Calculated properties

GGA-PBEsol gives an arsenic-for-tellurium substitution (As_{Te}) in ZnTe in F4̄3m, No. 216 (1 out of 16) an a-axis lattice constant of 6.031 Å, a mean distance between the dopant and its 4 nearest neighbours of 2.395 Å and a volume change per atom of -1.711 %.

GGA-PBEsol gives a tin-for-aluminum substitution (Sn_{Al}) in 2H-AlP (dopant: Sn, 12.5%) an a-axis lattice constant of 3.923 Å, a c-axis length of 6.351 Å, a mean distance between the dopant and its 4 nearest neighbours of 2.553 Å and a volume change per atom of 3.048 %.

r²SCAN gives a gallium-for-mercury substitution (Ga_{Hg}) in ZnHgS₂ in P6₃mc, No. 186 (1 out of 8) an a-axis lattice constant of 3.962 Å, a c-axis length of 13.24 Å, a mean distance between the dopant and its 4 nearest neighbours of 2.321 Å and a volume change per atom of -0.418 %.

GGA-PBEsol gives Si₂As₂O in Cmc2₁, No. 36 an a-axis lattice constant of 10.40 Å, a lattice constant b of 6.313 Å, a c-axis length of 6.017 Å, a volumetric mass density of 3.733 g/cm3, a mean NN distance of 1.944 Å and a nearest-neighbor distance averaged over Si atoms of 1.674 Å.

GGA-PBE gives a nickel-for-silicon substitution (Ni_{Si}) (next to 3 Cr, 5 Ge and 2 W) in CrWGe₂Si₂ in Amm2, No. 38 (1 out of 12) an a-axis lattice constant of 4.555 Å, a lattice constant b of 4.561 Å, a c-axis length of 8.007 Å, a mean distance between the dopant and its 10 nearest neighbours of 2.614 Å and a volume change per atom of 0.005 %.

GGA-PBEsol predicts that LaVN2F2 in Imma has an a-axis lattice constant of 7.327 Å, a lattice constant b of 7.785 Å, a c-axis length of 6.689 Å, a volumetric mass density of 4.454 g/cm3, a mean NN distance of 1.879 Å and a shortest interatomic contact of 1.664 Å.

GGA-PBEsol predicts that TaTiSi₄ in F222, No. 22 has an a-axis lattice constant of 4.775 Å, a lattice constant b of 8.247 Å and a c-axis length of 8.563 Å.

GGA-PBE predicts that a boron-for-silicon substitution (B_{Si}) (site 2 of 5) in Ge₇Si₅ in P3m1, No. 156 (1 out of 15) has an a-axis lattice constant of 3.957 Å, a c-axis length of 19.33 Å, a mean distance between the dopant and its 4 nearest neighbours of 2.156 Å and a volume change per atom of -2.399 %.

r²SCAN gives a fluorine-for-oxygen substitution (F_{O}) in ReBaO₃ in Pm3̄m, No. 221 (1 out of 24) an a-axis lattice constant of 4.046 Å, a mean distance between the dopant and its 2 nearest neighbours of 2.165 Å and a volume change per atom of 0.938 %.

GGA-PBE predicts that a selenium-for-phosphorus substitution (Se_{P}) in SnCdPSb in R3m, No. 160 (1 out of 7) has an a-axis lattice constant of 4.458 Å, a c-axis length of 21.98 Å, a mean distance between the dopant and its 4 nearest neighbours of 2.782 Å and a volume change per atom of 1.374 %.

r²SCAN predicts that Ga₂InAsSb₂ in I4̄m2, No. 119 has an a-axis lattice constant of 4.314 Å and a c-axis length of 18.49 Å.

GGA-PBEsol predicts that a sulfur-for-selenium substitution (S_{Se}) (site 1 of 2) in Cd₃Se₂Te in P2₁, No. 4 (1 out of 8) has an a-axis lattice constant of 4.384 Å, a lattice constant b of 7.159 Å, a c-axis length of 11.60 Å, a mean distance between the dopant and its 4 nearest neighbours of 2.559 Å and a volume change per atom of -1.050 %.